Computed values

crystal  case  theory  remark  result
rock-salt GaN co-doped with 8.33 at.% Zn and 8.33 at.% Ge (cation basis)  0 GPa, Ga40Zn4Ge4N48 quasirandom supercell, single configuration  DFT-PBEsol  not checked against measurements  lattice constant a 4.226 Å
dissociation of adsorbed CH3OH into CH2OH* and H* on Ru(10-15) bearing 1.2 2,4-dimethylpentadienyl per nm²  1.69 nm² cell, dmpd: 2,4-dimethylpentadienyl  optB88-vdW//rev-vdW-DF2  the same calculation in rev-vdW-DF2 missed its lab check on clean surfaces' barriers; any barrier to entering the layer is left out  TS energy vs. gas-phase reactant -0.42 eV
elemental silicon  N(i)-O(i) pair, M_tot = 1 μ_B at q = 0, M_tot = 0 μ_B at q = -1  HISS  one charge is never the lowest (negative U); this method missed its lab check  transition level ε(0/-) measured from the VBM 1.36 eV; transition level ε(0/-) measured down from the CBM 0.07 eV
aqueous conversion of [MoO(C4H4O6)(OH)(H2O)2] (distorted octahedral, doublet, ligand bound by 1 alcohol O and 1 carboxyl O, protonated at alcohol O and carboxyl O) to [MoO(C4H4O6)(OH)(H2O)] (trigonal bipyramidal, doublet, ligand bound by 1 alcohol O and 1 carboxyl O, protonated at alcohol O and carboxyl O)  balanced by liquid water; ligand, in any protonation state: L-tartrate  ωB97M-V/SMD//B3LYP-D4 with no outer waters  not checked against measurements  standard-state Gibbs free energy change (25 °C) -12.3 kJ mol⁻¹